DFT results

[LAK on r2SCAN geometries] amorphous InGaZnO4 of low density (5.24 g/cm³), Ga atom (bonded to 4 O at 1.83 to 1.86 Å), defect-free, quenched sample 8 (remark: such values missed their lab check; a learned potential made the glass): ⁷¹Ga quadrupolar coupling constant C_Q = -12.3 MHz